According to hybrid DFT (HSE06), a Zr atom (bonded to 6 O at 2.04 to 2.28 Å; 3.8 Å from the defect's centre; 1.4 Å into the orthorhombic Hf0.5Zr0.5O2 from the interface) at an O vacancy with added H (charge +3; 1.4 Å into the amorphous SiO2 from the interface) in a stack of layer of (100)-oriented o-Hf0.5Zr0.5O2 with an amorphous SiO2 underlayer (remark: one small model of the interface; the alloy is an ordered stand-in; includes a wider rearrangement of the stack; atoms move off their sites; the passivant doesn't stay bonded at the defect) has an IAO atomic charge of zirconium in the electronic ground state of 1.66 e.